Simulation summary

Q: What does WC give for cubic Ag3AsO4 (P-43n) (remark: doubtful: the average over energy may be far from the value at the Fermi level itself, and can even change the other way)?
A: The density of states N(E) averaged over approximately E_F ± 0.4 eV is 0.315 states/eV per atom.

Task: estimate the hybrid DFT (HSE06) result for orthorhombic Mg3ZrAu2 (Pmc21).
Answer: density of states N(E) averaged over approximately E_F ± 0.4 eV 0.417 states/eV per atom

Task: estimate the DFT (LDA) result for BaMg2 (P63/mmc).
Answer: density of states N(E) averaged over approximately E_F ± 0.4 eV 0.848 states/eV per atom

Task: estimate the hybrid DFT (HSE06) result for orthorhombic Nb6Mn5Ru (Immm).
Answer: density of states N(E) averaged over approximately E_F ± 0.4 eV 0.305 states/eV per atom

Task: estimate the TPSS result for neutral v_{Pt} (site 3 of 4) in tetragonal MoPt9In2 (P4/mmm) (24-atom simulation cell).
Answer: density of states N(E) averaged over approximately E_F ± 0.4 eV 0.641 states/eV per atom

Task: estimate the DFT (PBEsol) result for Mg_{Ti} in cubic Ti6PdSb (Pm-3) (with 4.17% magnesium).
Answer: density of states N(E) averaged over approximately E_F ± 0.4 eV 1.153 states/eV per atom

Task: estimate the SOGGA result for hexagonal CaYPd6 (P-6m2).
Answer: density of states N(E) averaged over approximately E_F ± 0.4 eV 0.811 states/eV per atom

Task: estimate the hybrid DFT (HSE06) result for neutral v_{Cr} in cubic ScWCr4 (F-43m) (24-atom simulation cell).
Answer: density of states N(E) averaged over approximately E_F ± 0.4 eV 0.525 states/eV per atom

Task: estimate the optB88-vdW result for neutral v_{Hf} (next to 2 C and 1 N) in monoclinic Hf8C3N2 (C2/m) (26-atom simulation cell).
Answer: density of states N(E) averaged over approximately E_F ± 0.4 eV 0.403 states/eV per atom

Q: What does vdW-DF-cx give for neutral v_{Ta} (site 1 of 2) in trigonal Zr3Ta2AlC2 (P3m1) (32-atom simulation cell)?
A: The density of states N(E) averaged over approximately E_F ± 0.4 eV is 0.603 states/eV per atom.

Task: estimate the r2SCAN+D3(BJ)-ATM+SOC result for neutral Bi_{i} in tetragonal CaBi (P4/mmm) (32-atom simulation cell).
Answer: density of states N(E) averaged over approximately E_F ± 0.4 eV 0.303 states/eV per atom

Task: estimate the DFT (r2SCAN) result for Sn_{W} in χ-WCo3 (1 in every 6 substituted).
Answer: density of states N(E) averaged over approximately E_F ± 0.4 eV 0.662 states/eV per atom and spin polarization near the Fermi level -17.97 %

Q: What does DFT (r2SCAN) give for neutral Ag_{Y} in hexagonal Y3Pd3Ag2 (P63/mcm) (32-atom simulation cell)?
A: The density of states N(E) averaged over approximately E_F ± 0.4 eV is 0.533 states/eV per atom.

Task: estimate the DFT (r2SCAN) result for Mn3SnGe2 (P6/mmm).
Answer: density of states N(E) averaged over approximately E_F ± 0.4 eV 0.454 states/eV per atom, spin polarization near the Fermi level -18.31 % and largest atomic spin magnetic moment 2.506 μ_B

Q: What does DFT (LDA) give for Sn substituting for Si (site 4 of 5) in Ge2Si5C (Cm) (1 in 30)?
A: The density of states N(E) averaged over approximately E_F ± 0.4 eV is 0.082 states/eV per atom.

Task: estimate the DFT (PBEsol) result for neutral v_{Sb} in hexagonal Ti6CoSb2 (P-62m) (27-atom simulation cell).
Answer: density of states N(E) averaged over approximately E_F ± 0.4 eV 1.169 states/eV per atom

Q: What does SG4 give for Al substituting for Zn in Sc4Ru2ZnGa (R-3m) (1 in 4)?
A: The density of states N(E) averaged over approximately E_F ± 0.4 eV is 0.560 states/eV per atom.

Q: What does DFT (PBEsol) give for neutral v_{Pd} (next to 8 Au and 4 Pd) in monoclinic Pd3Au4Cu (C2/m) (32-atom simulation cell) (remark: doubtful: the average over energy may be far from the value at the Fermi level itself, and can even change the other way)?
A: The density of states N(E) averaged over approximately E_F ± 0.4 eV is 0.508 states/eV per atom.

Task: estimate the optPBE-vdW result for monoclinic Sb3AsTe3 (C2/m).
Answer: density of states N(E) averaged over approximately E_F ± 0.4 eV 0.179 states/eV per atom

Q: What does r2SCAN+SOC give for a neutral H interstitial in TiNbMo6 (Amm2) (32-atom cell)?
A: The density of states N(E) averaged over approximately E_F ± 0.4 eV is 0.570 states/eV per atom.

Task: estimate the hybrid DFT (HSE06) result for HfTi5N5 (C2/m).
Answer: density of states N(E) averaged over approximately E_F ± 0.4 eV 0.366 states/eV per atom

Q: What does N12 give for tetragonal VNi14Ga (P4/mmm)?
A: The density of states N(E) averaged over approximately E_F ± 0.4 eV is 1.471 states/eV per atom, the spin polarization near the Fermi level is -27.87 % and the largest atomic spin magnetic moment is 0.531 μ_B.

Q: What does DFT (r2SCAN) give for Te substituting for Ta (site 1 of 2) in 4Hb-TaS2 (P63/mmc) (25% Te)?
A: The density of states N(E) averaged over approximately E_F ± 0.4 eV is 0.473 states/eV per atom.

Q: What does WC give for monoclinic Sr5CaZn6 (C2/m)?
A: The density of states N(E) averaged over approximately E_F ± 0.4 eV is 0.633 states/eV per atom.

Task: estimate the DFT (r2SCAN) result for Ti_{Hf} in tetragonal MgHf2Ni9 (P4/mmm) (1 in every 8 substituted).
Answer: density of states N(E) averaged over approximately E_F ± 0.4 eV 0.575 states/eV per atom, spin polarization near the Fermi level -41.83 %, total spin magnetic moment of the cell 4.971 μ_B and largest atomic spin magnetic moment 0.527 μ_B

Task: estimate the HSEsol result for tetragonal NbRhPtPd (I-4m2).
Answer: density of states N(E) averaged over approximately E_F ± 0.4 eV 0.454 states/eV per atom

Q: What does DFT (r2SCAN) give for a neutral Ge-on-Ga antisite (4-fold site) in Sr2Zn4Ga3Ge (C222) (30-atom cell)?
A: The density of states N(E) averaged over approximately E_F ± 0.4 eV is 0.325 states/eV per atom.

Task: estimate the DFT (LDA) result for Pd_{Co} in hexagonal SrCo2Ga9 (P6/mmm) (1 in every 4 substituted).
Answer: density of states N(E) averaged over approximately E_F ± 0.4 eV 0.301 states/eV per atom

Q: What does r2SCAN+D3(BJ) give for neutral v_{Cu} (site 2 of 2) in monoclinic CaMg6Cu6 (C2/m) (26-atom simulation cell)?
A: The density of states N(E) averaged over approximately E_F ± 0.4 eV is 0.409 states/eV per atom.

Q: What does MS1 give for Li substituting for Cu (site 1 of 2) in YBCO-124 (Ba2YCu4O8) (12.5% Li)?
A: The density of states N(E) averaged over approximately E_F ± 0.4 eV is 0.241 states/eV per atom.

Task: estimate the r2SCAN+rVV10 result for Pb_{In} in trigonal Ni3AuInBi (P3m1) (1 in every 6 substituted).
Answer: density of states N(E) averaged over approximately E_F ± 0.4 eV 0.519 states/eV per atom

Task: estimate the rev-vdW-DF2 result for neutral v_{Mg} (site 2 of 3) in tetragonal Sr2Mg4SnGe3 (P-4m2) (30-atom simulation cell).
Answer: density of states N(E) averaged over approximately E_F ± 0.4 eV 0.353 states/eV per atom